First-principles data

compound & symmetry & method & K_0 [GPa] \\
\hline
H6Na2O10SSe & P1 & PBEsol & 25 \\
Al2As4BGa & P-42m & PET-MAD-S 1.6 (machine-learned potential) & 78 \\
In2AlGaSb4 & I-4 & PBE+D3(BJ) & 47 \\
S2Se2SnTi & P3m1 & PBE+D3(BJ) & 37 \\
BrSW & F-43m & PET-OMat-S (machine-learned potential) & 48 \\
Nb2BP & P63/mmc & PET-MAD-S 1.6 (machine-learned potential) & 192 \\
Ir2MoSi2Zr & Pmc21 & MACE-MPA-0 (machine-learned potential) & 238 \\
In4AlGaAs4Sb2 & C2 & PET-MAD-S 1.6+D3(BJ) (machine-learned potential) & 55 \\
SeTe4Zn5 & R3m & Stillinger-Weber (force field) & 61 \\
Cu5W & P6322 & PBE & 167 \\
MoS2Se2W & P3m1 & LDA+SOC & 59 \\
chalcopyrite magnesium silicon phosphide & I-42d & r2SCAN+rVV10 & 80 \\